* beta-Si3N4 (P63/m), Si on N's site next to Ti on Si's site, charge +3, spin 1, on the N site with 3 Si at a mean 1.74 Å, about Cs symmetry, nucleus: Si with 4 N at 1.72 to 1.80 Å, 3.67 Å from the atom with the most spin, mean of 2 alike: hybrid DFT (HSE06) (remark: the isotropic part lacks core polarization) ²⁹Si isotropic hyperfine coupling constant -2.76 MHz, ²⁹Si dipolar hyperfine coupling T (A∥ = a_iso + 2T) -0.42 MHz
* 3C-silicon carbide (F-43m, No. 216), O(C)-C(Si), 3C polytype, charge +1, spin 1/2, about C3v symmetry, nucleus: Si with 4 C at 1.87 to 1.92 Å, 2.67 Å from the atom with the most spin, mean of 3 alike: PBEsol on HSE06 geometries (remark: the isotropic part lacks core polarization) ²⁹Si isotropic hyperfine coupling constant -26.1 MHz, ²⁹Si dipolar hyperfine coupling T (A∥ = a_iso + 2T) -2.11 MHz
* Si (silicon), Se(Si)-Au(Si), charge +1, spin 1, about C3v symmetry, nucleus: Si with 4 Si at 2.35 to 2.36 Å, 5.84 Å from the atom with the most spin, mean of 3 alike: PBEsol on HSE06 geometries (remark: the ground state is unsure; the isotropic part lacks core polarization) ²⁹Si isotropic hyperfine coupling constant -5.31 MHz, ²⁹Si dipolar hyperfine coupling T (A∥ = a_iso + 2T) -1.47 MHz
* θ-alumina (C2/m, No. 12), Si(Al)-Si(Al), charge +1, spin 1/2, on the Al site with 4 O at a mean 1.77 Å and the Al site with 4 O at a mean 1.77 Å, about Cs symmetry, nucleus: Si with 4 O at 1.67 to 1.73 Å, part of the defect and with the most spin, mean of 2 alike: PBEsol on HSE06 geometries (remark: this charge is never the stable one; the isotropic part lacks core polarization) ²⁹Si isotropic hyperfine coupling constant -320 MHz, ²⁹Si dipolar hyperfine coupling T (A∥ = a_iso + 2T) -23.4 MHz
* zircon-type ZrSiO4, Y(Zr)-N(O), charge 0, spin 1, about Cs symmetry, nucleus: Si with 3 O at 1.58 to 1.60 Å and 1 N at 1.78 Å, 1.78 Å from the atom with the most spin: r²SCAN on HSE06 geometries (remark: the isotropic part lacks core polarization) ²⁹Si isotropic hyperfine coupling constant 27.5 MHz, ²⁹Si dipolar hyperfine coupling T (A∥ = a_iso + 2T) -0.14 MHz
* HfSiO4 (I41/amd), La on Hf's site next to La on Hf's site, charge -1, spin 1/2, about C2h symmetry, nucleus: Si with 4 O at 1.60 to 1.61 Å, 1.61 Å from the atom with the most spin, mean of 2 alike: r²SCAN on HSE06 geometries (remark: the isotropic part lacks core polarization) ²⁹Si isotropic hyperfine coupling constant 12.9 MHz, ²⁹Si dipolar hyperfine coupling T (A∥ = a_iso + 2T) -0.32 MHz
* zinc-blende Si0.5Ge0.5, Fe(Si) center, an ordered alloy, charge 0, spin 2, about C3v symmetry, nucleus: Si with 4 Ge at 2.40 to 2.42 Å, 3.92 Å from the atom with the most spin, mean of 3 alike: DD-PBE0 on HSE06 geometries (remark: the isotropic part lacks core polarization) ²⁹Si isotropic hyperfine coupling constant -4.66 MHz, ²⁹Si dipolar hyperfine coupling T (A∥ = a_iso + 2T) -0.75 MHz
* Si2N2O (Cmc21), N on O's site next to O on N's site, charge -1, spin 1/2, about C1 symmetry, nucleus: Si with 1 O at 1.61 Å and 2 N at 1.75 Å, with the most spin: r²SCAN on HSE06 geometries (remark: this charge is never the stable one; the isotropic part lacks core polarization) ²⁹Si isotropic hyperfine coupling constant -971 MHz, ²⁹Si dipolar hyperfine coupling T (A∥ = a_iso + 2T) -59.0 MHz
* quartz (silica) (P3221, No. 154), Na(i)-C(Si), charge 0, spin 1/2, about C1 symmetry, nucleus: Si with 4 O at 1.60 to 1.65 Å, 2.69 Å from the atom with the most spin: DD-PBE0 on HSE06 geometries (remark: the isotropic part lacks core polarization) ²⁹Si isotropic hyperfine coupling constant -15.1 MHz, ²⁹Si dipolar hyperfine coupling T (A∥ = a_iso + 2T) -1.79 MHz